Simulation summary

a free-standing (110) film of 3 cation layers cut from cubic (Fm-3m) ZrO2, bare, held to its symmetry; one-shot HSE06 on r2SCAN+rVV10 orbitals and geometries (remark: not checked against measurements); energy of the crystal that it was cut from relative to the bulk monoclinic (P21/c) phase: 174.4 meV per cation
a free-standing (111) film of 5 cation layers cut from polar orthorhombic (Pca21) Hf0.5Zr0.5O2, polar axis c, Hf and Zr in alternate planes, with 4 HF taken up on each face per 45 Å² cell; LDA on r2SCAN+rVV10 geometries (remark: not checked against measurements); energy of the crystal that it was cut from relative to the bulk monoclinic (P21/c) phase: 43.3 meV per cation
vacuum-separated HfO2 (101) slab containing 5 cation planes and constructed from the tetragonal structure (space group P42/nmc), Miller indices referred to a 3.6 × 3.6 × 5.2 Å cell, 4 HF adsorbed per 45 Å² surface cell on each side; LDA on r2SCAN+rVV10 geometries (remark: not checked against measurements); energy of the crystal that it was cut from relative to the bulk monoclinic (P21/c) phase: 114.6 meV per cation